Computed values

1. SrPbZr₂O₆ (Pmm2): MACE-MPA-0+D3(BJ) (machine-learned potential) atomic volume 15 A^3/atom
2. LiPb (Fd-3m): r2SCAN meta-GGA calculated band-gap energy 0.0 eV
3. 1T-hafnium disulfide (P3̄m1): PBE+D3(BJ) elastic tensor component C33 44.52 GPa, elastic tensor component C44 12.58 GPa, Hill-averaged Poisson ratio 0.209
4. PbSnSeTe (R3m), -3.6% biaxial strain in the (0001) plane, other dimensions held: DFT-LDA strain energy per atom 30.61 meV atom⁻¹, average in-plane stress (tensile positive) -5.095 GPa